First-principles data

A surface Al atom (bonded to 5 O, and to Cl of the adsorbate; 0.2 Å below the adsorbate-free surface's top heavy atom; one of 2 alike) beside intact adsorbed HfCl4 on bare, unpassivated (1-102) surface of the α polymorph of Al$_{2}$O$_{3}$ (surface coverage 0.82 nm⁻²) was studied in r²SCAN+rVV10, where its smallest bonded Al–O distance equals 1.78 angstrom, its longest Al–O bond length equals 2.03 angstrom and its length of the Al-Cl bond to the adsorbed species equals 2.36 angstrom.